DFT results

We ran PBEsol on AlCu4ScTiZn (space group P4/mmm, tetragonal) and found that its C33 is 162.4 GPa, its C44 is 90.13 GPa, its ν_VRH is 0.312, its isotropic aggregate VP is 5.538 km s⁻¹, its polycrystalline shear wave velocity is 2.897 km s⁻¹ and its Debye temperature from elastic constants is 403.9 K.

When LaYTl2Te4 (space group P2/m) is calculated with BEEF-vdW, the calculated bandgap is 1.11 eV.

When Al2In2NP3 (space group Cm, monoclinic) is calculated with r2SCAN+SOC, the formation energy is -0.44 eV per atom.

When ZrTiPt2Si2 (zirconium titanium platinum silicide) (space group P-4m2, tetragonal) is calculated with HSE06, the calculated bandgap is 1.75 eV.

We ran r2SCAN on ScIr2Ga2 intermetallic (space group I4/mmm, tetragonal) (using the LaIr2Ga2 cell parameters) and found that its frequency of the lowest Γ-point optical mode (negative values denote imaginary frequencies) is -81.43 1/cm.

When AgO (silver(II) oxide) (space group P42/mmc, tetragonal) is calculated with HSE06, the D(E) averaged from about 0.2 eV below to about 0.2 eV above EF is 0.292 states/eV per atom and the mean carrier speed at the Fermi energy is 4.867 10⁵ m/s.

When Sc2CuGa3 (space group P3m1) is calculated with r2SCAN+SOC, the D(E) averaged from about 0.2 eV below to about 0.2 eV above EF is 0.198 states/eV per atom.

We ran PET-OMAD-S (machine-learned potential) on ScInAl2N4 (space group R-3m) (-2.4% biaxial strain in the (0001) plane) and found that its atomic volume is 9.7 Å³ per atom.

We ran rev-vdW-DF2 on BaSrAl4 (space group Imm2) and found that its calculated bandgap is 0.00 eV.

We ran LDA on Zr2Zn3Ge (zirconium zinc germanide) (space group Pmm2, orthorhombic) and found that its formation energy is -0.46 eV per atom.

We ran LDA on Y2Ru3Cu (space group R-3m) and found that its formation energy is -0.27 eV per atom.

When GeOTi2 (space group R3m, rhombohedral) is calculated with N12, the D(E) averaged from about 0.2 eV below to about 0.2 eV above EF is 0.650 states/eV per atom and the mean carrier speed at the Fermi energy is 2.560 10⁵ m/s.